Simulation summary

| Compound | Symmetry | System | Method | Remark | Result |
|---|---|---|---|---|---|
| protonolysis reaction WCl6 + HN(CH3)2 → W(N(CH3)2)Cl5 + HCl in the gas phase | - | - | PW6B95-D3(BJ)//ωB97X-D3(BJ) | the same calculation in ωB97M-V missed its lab check on activation energies | ΔH‡ (298 K, singlet path, vs. separated reactants) 71.3 kJ mol⁻¹ |
| AlOF in the amorphous phase | - | ligand transfer F* + AlCl(CH3)2 → CH3* + AlFCl(CH3), which hands CH3 to a top Al atom (originally bonded to 4 F and 2 O), 1.39 nm² cell | rev-vdW-DF2//r2SCAN+rVV10 | not checked against measurements; one site of one small amorphous model; the starting site has a lower form | ΔEr from isolated reactants to desorbed products 0.36 eV; energy of the adsorbed products relative to the separated reactants, before desorption -1.51 eV; E_des of the gaseous product 1.86 eV |
| the transition state of the gas-phase oxidative addition PtCl2(CO) + N2H4 → Pt(NH2)2Cl2(CO) | - | singlet path | ωB97X-D3(BJ) | spin-contaminated | absolute frequency of the imaginary mode 481 cm⁻¹; r(C–N) for the extra bond linking the two reactants 3.87 angstrom; C–N Mayer BO (additional inter-reactant bond) 0.13; total Hirshfeld charge of the reactant 1 fragment -0.10 e; magnitude of the net spin population on the first reactant's atoms 0.37 |
| CH2NCH on the Si-terminated (111) surface of NiSi2 | - | - | r2SCAN+rVV10//rev-vdW-DF2 | the same calculation in rev-vdW-DF2 missed its lab check; the surface itself rearranges | formation energy referenced to gas-phase CH4, NH3 and H2 3.34 eV |
| atomic F adsorbed on Si(100)-(2×1), with one F on each dimer atom | - | coverage 0.85 per nm² | r2SCAN+rVV10 | not checked against measurements; a bond of the surface opens | Ead (negative values indicate attraction to the surface) -4.07 eV; energy of adsorption from half an isolated F2 molecule -3.21 eV |
| elementary step cyclo[C(CH)CCCCHCH]* → cyclo[C(C)CCCCHCH]* + H* on the Ru(10-15) surface | - | - | harmonic transition-state theory on RPBE//rev-vdW-DF2 | - | log10(k1/s⁻¹), forward step, T = 200 °C 8.4; log10(k1/s⁻¹), forward step, T = 300 °C 9.4; log10(k1/s⁻¹), forward step, T = 400 °C 10.0; common logarithm of the rate constant of the back reaction in s⁻¹ per site, at 300 °C and unit coverages 9.2 |
| F_O in a-InGaZnO4 | - | at an O site originally bonded to Ga at 1.88 Å, Zn at 2.06 Å, Ga at 2.15 Å, In at 2.18 Å, Fermi level at the conduction band minimum, against ½F2 and ½O2 | DFT-r2SCAN | a learned potential made the glass; not checked against measurements; one site in one model; may include the glass's own relaxation | defect formation energy E^f[X^q] for q = +1 -1.67 eV |
| gas-phase Pt(CH3)2(CO)2 + BH3 ligand-exchange product complex before dissociation into PtH(CH3)(CO)2 and BH2CH3 | - | singlet | ωB97M-V//ωB97X-D3(BJ) | not checked against measurements | relative enthalpy at 298 K (vs. separated reactants) -94.7 kJ mol⁻¹ |
| V_O near the interface of SiO2 on Si0.5Ge0.5(001), Si0.5Ge0.5 lattice-matched in plane to Si | - | 0.9 Å into the Si0.5Ge0.5 from interface 1, total charge 0, reaction: Si-Si + H2 → Si-H + H-Si | r2SCAN+rVV10 | one path at one site in one model; not checked against measurements | Ea,rev 2.03 eV |
| Cl2 on the pristine trigonal α-quartz SiO2 (0001) surface closed by siloxane bridges | - | coverage 0.70 per nm², intact | r2SCAN+rVV10 | not checked against measurements | Ead (negative values indicate attraction to the surface) -0.20 eV |
| atomic chlorine on the Si-terminated (011) face of PtSi (axes b < a < c) | - | 1.58 nm² cell | rev-vdW-DF2 | the surface itself rearranges; lies above a mixture of thinner and denser layers in rev-vdW-DF2 | Φ(θ = 8.9 nm⁻²) 5.62 eV; Δq_Bader per adsorbate (mean, negative for electron gain) at 8.9 nm⁻² -0.65 e |
| interstitial B at the coincidence interface of Si-terminated CoSi2(111) with Ta-terminated WC-type TaN(0001) | - | one solute atom per 0.86 nm², matched at 7:12 surface cells, rotated by 10.9°, TaN strained by -2.2% and -2.2% | DFT-r2SCAN | not checked against measurements; an idealized interface, with no sites tried inside the TaN; the conductor would break within itself first | free-surface segregation energy from an interstitial site in bulk CoSi2 (negative if bound), solute on the CoSi2 fracture surface -1.96 eV |
| pair of neutral Mn and Pt atoms in vacuum | - | lowest electronic state found, head-on collision, by centre-of-mass energy | scalar-relativistic MP2 | not checked against measurements; lacks spin-orbit coupling, which matters here; less sure, as one determinant describes the pair poorly | closest-approach distance at 1 eV 1.784 angstrom; closest-approach distance at 3 eV 1.706 angstrom |
| borophosphosilicate glass with three B and two P to 14 Si (modelled as Si28B6P4O75) | - | reaction P=O + NH3 → P(NH2)-OH of one molecule with one P=O bond, at one 1.45 Å bond picked as typical, with the attacked P bonded to O at 1.45, O at 1.56, O at 1.57 and O at 1.58 Å, and the double bond's O to 1 P | r2SCAN+rVV10 | barely checked against measurements; the glass is a bond-switching model; probably about 0.2 eV too low, to judge by coupled cluster on molecules | saddle-point energy (isolated molecule + pristine glass taken as zero) 1.31 eV; transition-state energy above the molecule's lowest state beside the bond 1.73 eV |
| H-covered GaN(0001)-2×2 with N adatoms | - | reaction Al(CH3)3(g) + H* → Al(CH3)2* + CH4(g) (exchange with a surface group; the molecule's C atom bonds to the surface group's H atom, and the rest of the molecule stays on the surface) at a surface N adatom, 1.05 nm² cell | r2SCAN+rVV10 | - | Bader net atomic charge on the reacting N atom, transition state -1.71 e; Bader net atomic charge on the reacting H atom, transition state 0.33 e; Bader net atomic charge on the reacting Al atom, transition state 2.41 e; Bader net atomic charge on the reacting C atom, transition state -0.58 e |
| vacancy on an inner site of S in free-standing monolayer TiS3 | - | - | r2SCAN+rVV10 | such values missed their lab check | (2+/+) level relative to the valence band maximum -0.47 eV; (2+/+) level's depth below the conduction band minimum 0.99 eV; vacuum-referenced (+2/+1) charge transition level -6.06 eV |
| non-crystalline In-Zn oxide of metal composition In:Zn = 1:1 | - | O atom (bonded to 3 In; to 4 In without the defect; 2.46 Å from the defect) at an O vacancy holding two H (charge +2; as one H on metal and a hydroxyl; the missing O was bonded to 4 In; nearest metals In at 2.0 Å, In at 2.1 Å, In at 2.4 Å, In at 2.6 Å and In at 3.5 Å) | HSE06 on r2SCAN geometries | such values missed their lab check; a learned potential made the glass | NQCC C_Q for ¹⁷O 4.74 MHz |
| Sc-terminated ScSi(010) with one Sc atom in the surface plane replaced by Ru | - | axes c < a < b | BEEF-vdW on rescaled rev-vdW-DF2 geometries | the same calculation in rev-vdW-DF2 missed its lab check on pure metals; reference state: run without spin, though it may be magnetic | segregation energy ΔE_seg referenced to a like site 4.8 Å beneath the surface (negative values favour this site) -0.39 eV |
| polar orthorhombic (Pca21) ZrO2 with Y on 12.5% of the cation sites, Ge on 6.25% of the cation sites and compensating vacancies on 3.12% of the O sites | - | stress-free, one quasi-random Zr26Y4Ge2O62 cell | DFT-HSE06 | not checked against measurements; the polar phase is strongly distorted | one third of the trace of the optical dielectric tensor 4.46 |
| Cl adatom on freestanding monolayer 1T-ZrS2 | - | - | DFT-HSE06 | not checked against measurements | E_form (neutral, from Cl2 gas) 0.67 eV |
| amorphous Al2O3 with 7.2 OH per nm² | - | reaction O-H* + SiMe2(C2H4CF3)(NMe2) → O-SiMe2(C2H4CF3)* + HNMe2 (SiMe2(C2H4CF3)(NMe2) = (dimethylamino)dimethyl(3,3,3-trifluoropropyl)silane), 1.11 nm² cell, gas at 10 Pa | transition-state theory on HSE06-D3(BJ)//r2SCAN+rVV10 | r2SCAN+rVV10 missed its lab check on sticking probabilities; a higher saddle may lie on the way; one patch of a glass that a learned potential made; the saddle covers only part of the step; the slab has a lower form | Arrhenius activation energy referenced to the adsorbed state at 250 °C 0.83 eV; log10 of the rate constant from the adsorbed state in s⁻¹ at 250 °C 3.5; log10(k_−1/s⁻¹) for the reverse step at 250 °C 12.4; log10 of the reactive uptake coefficient at 250 °C -6.1 |
| non-crystalline In–Ga–Zn oxide with [In]:[Ga]:[Zn] = 5:1:3 | - | O atom (bonded to 3 In and 1 Zn; 3.78 Å from the defect) at interstitial H (charge -1; as H on metal; nearest metals In at 1.8 Å, In at 2.1 Å, Zn at 2.3 Å, In at 3.2 Å and In at 3.3 Å) | DFT-r2SCAN | not checked against measurements; a learned potential made the glass; usually not the lowest form at this charge; includes a lasting rearrangement of the glass; without the cell's charged background, about 0.2 eV higher per unit of positive charge; with the core hole its sign may differ | O 1s XPS binding energy shift (initial-state approximation) referenced to the mean of all O sites in the defect-free film -0.46 eV; initial-state contribution to the O 1s binding energy shift, referenced to the same atom with no defect present 0.05 eV |
| fluorinated β-phase Ga2O3(010) with 11.6 F per square nanometre | - | reaction Ga* + 3 F* + CH3CN(g) → Ga vacancy + GaF3(CH3CN)(g) at a top Ga atom (originally bonded to 3 F and 2 O), 1.37 nm² cell | rev-vdW-DF2//r2SCAN+rVV10 | not checked against measurements; the surface is metastable, as it has a lower form | ΔE_rxn per atom removed (overall reaction) 2.89 eV |
| tetragonal PbTiO3 | P4mm | Bi on Pb's site, with the pure elements as reservoirs | r2SCAN with HSE06 band edges | not checked against measurements | ΔHf (EF = E_VBM + Eg/2) 0.25 eV; q minimizing the formation energy E_f(q) at EF = Eg/2 above the VBM 1 e |
| ZnO(10-10) (wurtzite, P6_3mc, bare surface) | - | ligand transfer O* + NbCl5 → O-NbCl4* + Cl*, which hands Cl to a top Zn atom (originally bonded to 3 O), 1.34 nm² cell | r2SCAN+rVV10 | not checked against measurements | initial-state adsorption energy E_ads (negative values indicate binding) -3.91 eV; reaction energy referenced to the separated reactants -4.06 eV; lowest reaction energy found among the sites, separated reactants to product -4.13 eV |
| SrNi3Ge2 | P63/mmc | averaged over orientations, single crystal with fully diffuse surfaces | r2SCAN+SOC + a Boltzmann size-effect model | not checked against measurements; its bulk resistivity comes from a calculation that missed its lab check | line resistivity at 295 K (5 nm CD, aspect ratio 1) 218 uOhm cm; line resistivity at 295 K (10 nm CD, aspect ratio 1) 145 uOhm cm; line resistivity at 295 K (20 nm CD, aspect ratio 1) 107 uOhm cm; line resistivity at 295 K (50 nm CD, aspect ratio 1) 84.9 uOhm cm |
| gaseous MoMe⁻ | - | quintet, anion of: methylmolybdenum | ωB97X-D3(BJ) | - | zero point energy (ZPE) 0.901 eV; harmonic wavenumber of the lowest-frequency vibration 472 cm⁻¹; highest harmonic vibrational frequency 3037 cm⁻¹ |
| non-crystalline In-Ga oxide of metal composition In:Ga = 2:1 | - | O atom (bonded to 4 In; to 3 In without the defect; 2.76 Å from the defect) at interstitial H (charge -1; as H on metal; nearest metals In at 1.8 Å, In at 2.2 Å, In at 2.5 Å, In at 3.0 Å and In at 3.2 Å) | HSE06 on r2SCAN geometries | such values missed their lab check; a learned potential made the glass; usually not the lowest form at this charge; includes a lasting rearrangement of the glass | NQCC C_Q for ¹⁷O 4.13 MHz |
| FeF2 + F⁻ channel of DEA to gaseous FeF3 | - | - | B2GP-PLYP-D3(BJ)//ωB97X-D3(BJ) | not checked against measurements | reaction threshold energy from thermochemistry at 0 K 0.01 eV |
| cubic SrTiO3 | Pm-3m | Fe on Sr's site, with the pure elements as reservoirs | DFT-HSE06 | a hybrid suits this metal reservoir poorly; not checked against measurements | ΔHf (EF = E_VBM + Eg/2) 4.20 eV; q minimizing the formation energy E_f(q) at EF = Eg/2 above the VBM 1 e; defect formation energy at the valence band maximum (q = +2) 1.78 eV; defect formation energy at the valence band maximum (q = +1) 2.53 eV; defect formation energy at the valence band maximum (q = 0) 4.59 eV |
| gaseous Mo(CO)5(NCMe) | - | NCMe: acetonitrile | ωB97M-V//PBE0-D3(BJ) | - | ground-state spin multiplicity 1 |
| the gas-phase oxidative addition Rh(acac) + NH3 → RhH(acac)(NH2) | - | acac: acetylacetonate | ωB97X-D3(BJ) | a ground state's spin is unsure | Rh Hirshfeld charge (first reactant) 0.36 e |